We ran hybrid DFT (HSE06) on tetragonal Mn4PtPd2Ni3 [P4mm] (remark: doubtful: it relaxed to a cell whose proportions differ from the given one's by over 8%) and found that its net spin moment is 2.05 μB per atom.

We ran hybrid DFT (HSE06) on monoclinic VSnTeS2Se [Cm] (using the NbSnTeS2Se cell parameters) and found that its net spin moment is 0.20 μB per atom.

When trigonal RhPt6Ag3 [P3m1] is calculated with TM, the net spin moment is 0.07 μB per atom.

We ran MGGAC on tetragonal FeSiAl [I4mm] and found that its net spin moment is 0.33 μB per atom.